Simulation summary

| Crystal | Case | Theory | Remark | Defect formation energy of the vacancy (chemical potential from N2 at 0 K, no correction applied) [eV] | Electron donation from the defect to the bottom electrode (BE) atoms by Bader partitioning | Number of electrons donated by the defect to the top electrode's own atoms (Bader analysis) |
|---|---|---|---|---|---|---|
| w-Al0.67Sc0.33N(0001) capacitor (Al(111) electrodes, shorted, V = 0) | 8 cation planes thick, ordered alloy with zigzag chains of the rarer cation, fcc Al strained to fit the film, abrupt single-domain model, polarized from bottom to top, with one N vacancy in the layer of cation plane 3 from the bottom, one per 55 Å², neutral cell | r2SCAN+rVV10 | not checked against measurements; an electrode reconstructed | 4.86 | 0.35 | 0.06 |